polar orthorhombic (Pca21) ZrO2 with In on 6.25% of the cation sites and compensating vacancies on 1.56% of the O sites, (111) film at 0% biaxial strain, one quasi-random Zr30In2O63 cell; r2SCAN+rVV10; mean BEC of In 3.66 e; mean BEC of Zr 5.34 e; mean BEC of O -2.66 e